Computed values

Si(100)-p(2×2) (clean, buckled dimers), Ga atom (bonded to 3 C, and to Si of the surface) of intact adsorbed GaEt3, adsorbed at an areal density of 0.85/nm²; r²SCAN+rVV10 (remark: at best metastable, as a reacted form is lower); shortest bond length Ga-C 2.00 Å; longest bond length Ga-C 2.04 Å; bond length Ga-Si (to the surface) 2.51 Å; height above the adsorbate-free surface's top heavy atom 2.2 Å
hydroxylated monoclinic HfO2(-111), with 2.3 terminal OH and 2.3 bridging OH per nm², Ga atom (bonded to 3 C, and to O of the surface) of intact adsorbed GaEt3, coverage 0.76 per nm²; r²SCAN+rVV10; shortest bond length Ga-C 1.99 Å; longest bond length Ga-C 2.01 Å; bond length Ga-O (to the surface) 2.08 Å; height above the adsorbate-free surface's top heavy atom 1.8 Å
hydroxylated α-Al2O3(0001), with 15.3 bridging OH per nm², Ga atom (in C2H6Ga; bonded to 2 C, and to 2 O of the surface) of the adsorbed product of the step O-H* + GaMe3 → O-GaMe2* + CH4, coverage 0.73 per nm²; r²SCAN+rVV10 (remark: the product may have lower forms); shortest bond length Ga-C 1.98 Å; longest bond length Ga-C 2.00 Å; shortest bond length Ga-O (to the surface) 1.87 Å; longest bond length Ga-O (to the surface) 2.06 Å; height above the adsorbate-free surface's top heavy atom 1.6 Å
clean AlN(10-10), Ga atom (bonded to 3 C, and to N of the surface) of intact adsorbed GaMe3, adsorbed at an areal density of 1.08/nm²; r²SCAN+rVV10 (remark: partly dissociated, with a bond stretched by over 18%; at best metastable, as a reacted form is lower); shortest bond length Ga-C 1.96 Å; longest bond length Ga-C 2.38 Å; bond length Ga-N (to the surface) 1.97 Å; height above the adsorbate-free surface's top heavy atom 2.0 Å
bare C54-TiSi2(001), Ga atom (bonded to 3 C, and to Si and Ti of the surface) of intact adsorbed GaMe3, coverage 0.64 per nm²; r²SCAN+rVV10 (remark: the thin slab distorts; the surface is metastable, as it has a lower form; at best metastable, as a reacted form is lower); shortest bond length Ga-C 1.99 Å; longest bond length Ga-C 2.05 Å; bond length Ga-Si (to the surface) 2.46 Å; bond length Ga-Ti (to the surface) 3.10 Å; height above the adsorbate-free surface's top heavy atom 2.2 Å
hydroxylated wurtzite ZnO(0001), with 5.6 bridging OH per nm², Ga atom (in C4H10Ga; bonded to 2 C, and to 2 O of the surface) of the adsorbed product of the step O-H* + GaEt3 → O-GaEt2* + C2H6, coverage 0.92 per nm²; r²SCAN+rVV10 (remark: the slab has an unscreened polarization field; the product may have lower forms); shortest bond length Ga-C 1.98 Å; longest bond length Ga-C 1.99 Å; shortest bond length Ga-O (to the surface) 1.89 Å; longest bond length Ga-O (to the surface) 1.97 Å; height above the adsorbate-free surface's top heavy atom 1.4 Å
Mo(110) (clean surface), Ga atom (bonded to 3 C, and to 3 Mo of the surface) of intact adsorbed GaEt3, adsorbed at an areal density of 0.89/nm²; r²SCAN+rVV10 (remark: at best metastable, as a reacted form is lower); shortest bond length Ga-C 2.01 Å; longest bond length Ga-C 2.04 Å; shortest bond length Ga-Mo (to the surface) 2.69 Å; longest bond length Ga-Mo (to the surface) 2.74 Å; height above the adsorbate-free surface's top heavy atom 2.2 Å